Simulation summary

1. rock-salt CaSe (Fm-3m): r²SCAN a-axis lattice constant 5.943 angstrom, D$_{calc}$ 3.767 g/cm^3, average nearest-neighbor distance 2.971 angstrom, shortest Se–X distance (X in the first shell) 2.971 angstrom, distance from selenium to the furthest atom in its first coordination sphere 2.971 angstrom [measured: a = 5.91 Å (rocksalt), density = 3.8 g/cm³ (cubic, 298 K)]